## reaction Al(CH3)3* → Al(CH3)2* + CH3* on Al-terminated RuAl(100) precovered with 2.5 (EtCp) per nm², 1.61 nm² cell
harmonic transition-state theory on r2SCAN+rVV10//rev-vdW-DF2 results
remark: the same calculation in rev-vdW-DF2 missed its lab check on clean surfaces' barriers; the barrier may be far too high, as the path may not begin at the reactant's lowest pose; the saddle has no imaginary mode on a rigid slab; the layer rearranges into a higher form than its reference, and a lower one may exist; the search may have missed a lower arrangement of the layer
log10 of the rate constant of the forward reaction in s⁻¹ at 200 °C: 1.4
log10 of the rate constant of the forward reaction in s⁻¹ at 300 °C: 2.9
log10 of the rate constant of the forward reaction in s⁻¹ at 400 °C: 4.0

## interstitial O$_2$ molecule in InGaZnO$_4$ (amorphous, low density, 4.75 g/cm³), mean over sites beside voids
r²SCAN results
remark: a learned potential made the glass; not checked against measurements, and a related check on crystals missed
(-2/0) CTL below the CBM: 0.10 eV
(-1/0) CTL below the CBM: 0.34 eV
(-2/-1) CTL below the CBM: -0.13 eV

## bimolecular gas-phase exchange CoCl$_2$ + SiH$_2$Cl$_2$ → CoHCl + SiHCl$_3$
CCSD(T)//ωB97X-D3(BJ) results
remark: not checked against measurements; the saddle lies below the separated products; its basis overbinds saddles with such heavy atoms, so the barrier is probably too low
enthalpic barrier on the quartet potential energy surface at 298 K with respect to infinitely separated reactants: 47.8 kJ/mol

## Ge(111) with a single hydrogen atom chemisorbed on each first-layer germanium atom, etch step (*Ge)2Ge(OH)2 + H2O(g) + NH3(g) → (*Ge)Ge(OH)3 + *GeH + NH3(g) (H2O breaking the Ge-Ge back bond, with NH3 as the proton's relay; once the site has reacted with 1 H2O), 1.25 nm² cell
RPBE//r2SCAN+rVV10 results
remark: r2SCAN+rVV10 missed its lab check on barriers; a higher saddle may lie on the way; the saddle covers only a later part of the step
E$_a$ (from the adsorbed state): 2.15 eV
E(TS) − E(separated reactants): 1.79 eV